crystal  symmetry  theory  result
BaGaGe  P-6m2  DFT-r2SCAN  5p-projected electron count per Ba site in the occupied bands 6.0; occupied Ba 5p band center relative to the Fermi level -13.86 eV; 4s-projected electron count per Ga site in the occupied bands 1.2; occupied Ga 4s band center relative to the Fermi level -7.08 eV; 4p-projected electron count per Ga site in the occupied bands 2.6; occupied Ga 4p band center relative to the Fermi level -3.14 eV
Sr2Pd2ZnAl  Ibam  DFT-r2SCAN  4d-projected electron count per Pd site in the occupied bands 9.6; occupied Pd 4d band center relative to the Fermi level -3.25 eV; 3d-projected electron count per Zn site in the occupied bands 10; occupied Zn 3d band center relative to the Fermi level -7.35 eV; 3p-projected electron count per Al site in the occupied bands 2.4; occupied Al 3p band center relative to the Fermi level -3.08 eV